First-principles data

| Compound | Symmetry | System | Method | Result |
|---|---|---|---|---|
| Zn₂In₂GaGe | P-1 | P-1 ordering, 33% unlike pairs | HSE06 hybrid DFT | density of electronic states g(E) within roughly 0.4 eV on either side of the Fermi level 0.307 states/eV per atom |
| PdNi₁₂Ag₃ | P4/mmm | - | r2SCAN meta-GGA | magnetic moment 0.50 μB/atom |